First-principles data

ωB97X-D3(BJ) gives gaseous CF3O (name: trifluoromethoxy radical) a lowest Hirshfeld partial charge on any F atom of -0.08 e, a highest q_Hirshfeld among the F atoms of -0.06 e, a C partial atomic charge (Hirshfeld) of 0.27 e, an O partial atomic charge (Hirshfeld) of -0.06 e, a least positive Hirshfeld spin population of any fluorine atom of 0.01 and a maximum Hirshfeld spin population on a single F atom of 0.06.
ωB97X-D3(BJ) gives gaseous 1-C4F8⁺ (doublet, cation of: octafluoro-1-butene) a lowest Hirshfeld partial charge on any F atom of -0.05 e, a highest q_Hirshfeld among the F atoms of 0.10 e, a lowest Hirshfeld partial charge on any C atom of 0.13 e, a highest q_Hirshfeld among the C atoms of 0.33 e, a least positive Hirshfeld spin population of any fluorine atom of 0.00 and a maximum Hirshfeld spin population on a single F atom of 0.14.
ωB97X-D3(BJ) gives gaseous c-C5F10⁻ (doublet, anion of: decafluorocyclopentane) a lowest Hirshfeld partial charge on any F atom of -0.13 e, a highest q_Hirshfeld among the F atoms of -0.12 e, a net charge on each C atom from Hirshfeld population analysis of 0.05 e, a least positive Hirshfeld spin population of any fluorine atom of 0.03, a maximum Hirshfeld spin population on a single F atom of 0.05 and a Hirshfeld spin population on each C atom of 0.11.
ωB97X-D3(BJ) gives gaseous i-C3F7CN (name: heptafluoroisobutyronitrile) a lowest Hirshfeld partial charge on any F atom of -0.06 e, a highest q_Hirshfeld among the F atoms of -0.04 e, a lowest Hirshfeld partial charge on any C atom of 0.03 e, a highest q_Hirshfeld among the C atoms of 0.22 e and a N partial atomic charge (Hirshfeld) of -0.16 e.
ωB97X-D3(BJ) gives gaseous CF3CHO (name: trifluoroacetaldehyde) a lowest Hirshfeld partial charge on any F atom of -0.08 e, a highest q_Hirshfeld among the F atoms of -0.06 e, a Hirshfeld partial atomic charge on the carbon without a bonded hydrogen neighbour of 0.21 e, a Hirshfeld group charge of CH of 0.20 e and an O partial atomic charge (Hirshfeld) of -0.19 e.
ωB97X-D3(BJ) gives gaseous CHF2CH2⁻ (singlet, in loosely held pieces, anion of: 2,2-difluoroethyl radical) a lowest Hirshfeld partial charge on any F atom of -0.70 e and a highest q_Hirshfeld among the F atoms of -0.14 e.
ωB97X-D3(BJ) predicts that gaseous c-C4F8⁺ (doublet, cation of: octafluorocyclobutane) has a lowest Hirshfeld partial charge on any F atom of -0.01 e, a highest q_Hirshfeld among the F atoms of 0.06 e, a lowest Hirshfeld partial charge on any C atom of 0.14 e, a highest q_Hirshfeld among the C atoms of 0.24 e, a least positive Hirshfeld spin population of any fluorine atom of 0.01 and a maximum Hirshfeld spin population on a single F atom of 0.09.
ωB97X-D3(BJ) predicts that gaseous 2-C5F8⁺ (doublet, cation of: octafluoro-2-pentyne) has a lowest Hirshfeld partial charge on any F atom of -0.04 e, a highest q_Hirshfeld among the F atoms of 0.04 e, a lowest Hirshfeld partial charge on any C atom of -0.03 e, a highest q_Hirshfeld among the C atoms of 0.34 e, a least positive Hirshfeld spin population of any fluorine atom of 0.01 and a maximum Hirshfeld spin population on a single F atom of 0.08.
ωB97X-D3(BJ) predicts that gaseous C5F12⁺ (doublet, cation of: perfluoropentane) has a lowest Hirshfeld partial charge on any F atom of -0.03 e, a highest q_Hirshfeld among the F atoms of 0.03 e, a lowest Hirshfeld partial charge on any C atom of 0.18 e, a highest q_Hirshfeld among the C atoms of 0.26 e, a least positive Hirshfeld spin population of any fluorine atom of 0.01 and a maximum Hirshfeld spin population on a single F atom of 0.08.
ωB97X-D3(BJ) gives gaseous C2F5Br⁻ (doublet, anion of: bromopentafluoroethane) a lowest Hirshfeld partial charge on any F atom of -0.12 e, a highest q_Hirshfeld among the F atoms of -0.09 e, a lowest Hirshfeld partial charge on any C atom of 0.00 e, a highest q_Hirshfeld among the C atoms of 0.16 e, a Br partial atomic charge (Hirshfeld) of -0.63 e and a least positive Hirshfeld spin population of any fluorine atom of 0.00.
ωB97X-D3(BJ) gives gaseous c-C5F10⁺ (doublet, cation of: decafluorocyclopentane) a lowest Hirshfeld partial charge on any F atom of -0.05 e, a highest q_Hirshfeld among the F atoms of 0.05 e, a lowest Hirshfeld partial charge on any C atom of 0.14 e, a highest q_Hirshfeld among the C atoms of 0.25 e, a least positive Hirshfeld spin population of any fluorine atom of 0.00 and a maximum Hirshfeld spin population on a single F atom of 0.09.
ωB97X-D3(BJ) predicts that gaseous 1-C4F8 (name: octafluoro-1-butene) has a lowest Hirshfeld partial charge on any F atom of -0.06 e, a highest q_Hirshfeld among the F atoms of -0.03 e, a lowest Hirshfeld partial charge on any C atom of -0.03 e and a highest q_Hirshfeld among the C atoms of 0.20 e.
ωB97X-D3(BJ) predicts that gaseous CHF2CF2CH2F⁺ (doublet, cation of: 1,1,2,2,3-pentafluoropropane) has a lowest Hirshfeld partial charge on any F atom of -0.05 e, a highest q_Hirshfeld among the F atoms of 0.04 e, a Hirshfeld group charge of CH2 of 0.27 e, a Hirshfeld partial atomic charge on the carbon without a bonded hydrogen neighbour of 0.22 e, a Hirshfeld group charge of CH of 0.38 e and a least positive Hirshfeld spin population of any fluorine atom of 0.00.
ωB97X-D3(BJ) gives gaseous CF3NF2⁺ (doublet, cation of: pentafluoromethylamine) a lowest Hirshfeld partial charge on any F atom of 0.04 e, a highest q_Hirshfeld among the F atoms of 0.14 e, a C partial atomic charge (Hirshfeld) of 0.37 e, a N partial atomic charge (Hirshfeld) of 0.23 e, a least positive Hirshfeld spin population of any fluorine atom of 0.00 and a maximum Hirshfeld spin population on a single F atom of 0.15.
ωB97X-D3(BJ) predicts that gaseous C2F3I (name: trifluoroiodoethylene) has a lowest Hirshfeld partial charge on any F atom of -0.06 e, a highest q_Hirshfeld among the F atoms of -0.04 e, a lowest Hirshfeld partial charge on any C atom of -0.05 e, a highest q_Hirshfeld among the C atoms of 0.11 e and an I partial atomic charge (Hirshfeld) of 0.08 e.
ωB97X-D3(BJ) predicts that gaseous c-C4HF7⁻ (doublet, much stretched, anion of: heptafluorocyclobutane) has a lowest Hirshfeld partial charge on any F atom of -0.42 e, a highest q_Hirshfeld among the F atoms of -0.09 e, a least positive Hirshfeld spin population of any fluorine atom of 0.02 and a maximum Hirshfeld spin population on a single F atom of 0.31.